We ran PET-OMat-S (machine-learned potential) on Cu5S4Se (space group R3m) and found that its lowest zone-centre optic mode frequency (negative when imaginary) is 34.13 1/cm. When tetragonal ordered Hf0.5Ti0.5O2 (space group P4/mmm, #123) (at the lattice parameters of HfZrO4) is calculated with r2SCAN, the lowest zone-centre optic mode frequency (negative when imaginary) is -331.8 1/cm, the average electronic part of the relative permittivity is 7.170 and the long-wavelength index of refraction (isotropic average) is 2.678. Measurements on Hf0.5Ti0.5O2 (orthorhombic, Pbcn) find a refractive index of 2.2 (film, at 550 nm, annealed, XPS Hf:Ti 0.38:0.62). When monoclinic Pd2AuAg (space group C2/m, #12) is calculated with EAM (force field), the lowest zone-centre optic mode frequency (negative when imaginary) is 72.98 1/cm. We ran PBE on tetragonal BaSrZrSnO6 (space group I-4, #82) and found that its lowest zone-centre optic mode frequency (negative when imaginary) is -47.03 1/cm, its average electronic part of the relative permittivity is 4.497, its long-wavelength index of refraction (isotropic average) is 2.121 and its Δn (ne − no) is 0.022.